Simulation summary

acetic acid adsorbed on Si(100)-(2×1), with one F on each dimer atom (coverage 0.85 per nm², intact) was studied in rev-vdW-DF2//r²SCAN+rVV10 (remark: not checked against measurements; at best metastable, as a reacted form is lower in r2SCAN+rVV10), where its E$_{ads}$ (negative for stable adsorption) equals -0.67 eV. NH$_{2}$ on a fluorinated rutile SnO$_{2}$(110) slab with 4.7 terminal and 4.7 bridging F per square nanometre (coverage 0.78 per nm², intact) was studied in rev-vdW-DF2//r²SCAN+rVV10 (remark: not checked against measurements; depends on the slab's thickness), where its E$_{ads}$ (negative for stable adsorption) equals -0.80 eV. Within rev-vdW-DF2//r²SCAN+rVV10, NH$_{2}$/α-cristobalite SiO$_{2}$(101) with 4.9 F nm⁻² (coverage 0.61 per nm², intact) (remark: not checked against measurements) is found to have an E$_{ads}$ (negative for stable adsorption) of -0.25 eV. AlCl₃ adsorbed on a bare anatase TiO₂(101) slab (non-dissociative adsorption, θ = 0.86 nm⁻²) was studied in RPA+rSE@PBEsol//r²SCAN+rVV10 (remark: not checked against measurements; counts from the monomer, though the vapour can be largely dimers), where its E$_{ads}$ (negative for stable adsorption) equals -2.92 eV. Within r²SCAN+rVV10, adsorption structure of HI on bare, non-hydroxylated α-Al$_{2}$O$_{3}$(0001) (coverage 0.73 per nm², intact) (remark: not checked against measurements; at best metastable, as a reacted form is lower in r2SCAN+rVV10) is found to have an E$_{ads}$ (negative for stable adsorption) of -0.56 eV. Within r²SCAN+rVV10//rev-vdW-DF2, N-precovered Ru(0001) (5.9 N per nm²) with adsorbed RuO$_{2}$ (1.02 nm² cell) (remark: the same calculation in rev-vdW-DF2 missed its lab check on clean surfaces) is found to have an adsorption energy (negative values indicate binding) of -4.38 eV and a ΔE$_{ads}$ relative to the clean surface (positive = weaker adsorption) of 1.12 eV. Within r²SCAN+rVV10, Mo(CO)6 adsorbed on bare Co(0001) (coverage 1.19 per nm², intact) (remark: this method missed its lab check; at best metastable, as a reacted form is lower in r2SCAN+rVV10) is found to have an E$_{ads}$ (negative for stable adsorption) of -2.49 eV. Within rev-vdW-DF2, iodine adatom on the silicon-terminated Mo$_{3}$Si(110) surface (remark: this method missed its lab check) is found to have an adsorption energy (negative values indicate binding) of -2.56 eV and a formation energy relative to HI(g) and H$_{2}$(g) of -1.43 eV. Within rev-vdW-DF2, SiCl$_{4}$ on an otherwise clean Cu(110) surface (coverage 0.93 per nm², intact) (remark: the same calculation in r2SCAN+rVV10 missed its lab check; at best metastable, as a reacted form is lower in r2SCAN+rVV10) is found to have an E$_{ads}$ (negative for stable adsorption) of -0.44 eV. Within RPBE-D3//r²SCAN+rVV10, Pt(MeCp)Me3 adsorbed on chlorinated monoclinic HfO2(-111), with 2.3 terminal Cl and 6.9 bridging Cl per nm² (coverage 0.76 per nm², intact) (remark: not checked against measurements) is found to have an E$_{ads}$ (negative for stable adsorption) of -0.62 eV. AlEt3 adsorbed on bare RuAl(110) (coverage 1.00 per nm², intact) was studied in rev-vdW-DF2 (remark: the same calculation in r2SCAN+rVV10 missed its lab check; counts from the monomer, though the vapour can be largely dimers), where its E$_{ads}$ (negative for stable adsorption) equals -2.38 eV. Within optB88-vdW//rev-vdW-DF2, SiCl$_{4}$(ads) on TiSi$_{2}$(021) (C49 structure, Si termination, a < c < b) (remark: the same calculation in rev-vdW-DF2 missed its lab check) is found to have an adsorption energy (negative values indicate binding) of -0.46 eV and a formation energy E$_{f}$ with respect to gaseous HCl, SiH$_{4}$ and H$_{2}$ of -3.72 eV.